Simulation summary

crystal & system & theory & remark & result \\
\hline
a free-standing (111) film of 5 cation layers cut from cubic P-43m HfO2 & with 4 H2O taken up on each face per 44 Å² cell & r2SCAN+rVV10 & not checked against measurements; the film left that phase as it relaxed, and what it became depends on the search; some molecules are loosely bound and turn easily; sensitive to the arrangement of H & CN_eff (cation layer 1 from the higher-E$_{vac}$ side) 6.2; CN_eff (cation layer 2 from the higher-E$_{vac}$ side) 6.1; CN_eff (cation layer 3 from the higher-E$_{vac}$ side) 6.1; CN_eff (cation layer 4 from the higher-E$_{vac}$ side) 6.1; CN_eff (cation layer 5 from the higher-E$_{vac}$ side) 6.1 \\
freestanding (001)-oriented tetragonal ZrO$_{2}$ (P42/nmc) thin film with a thickness of 6 cation layers & indexed on a 3.6 × 3.6 × 5.2 Å cell, with 2 NH3 taken up on each face per 26 Å² cell & r2SCAN+rVV10 & not checked against measurements; it may have no barrier to the lower form; only metastable & effective coordination number in cation layer 1 from the surface, averaged over both faces 5.3; effective coordination number in cation layer 2 from the surface, averaged over both faces 5.6; effective coordination number in cation layer 3 from the surface, averaged over both faces 6.1 \\